Compound; Space group; Case; Functional; Binding energy of one added N atom [eV]; Volume that one added N atom takes up [Å³]; Change of the cell's net moment with one N atom added [μB]
YZr3N4; Pm-3m; N_i; DFT (r2SCAN); -2.12; 14.1; 0.00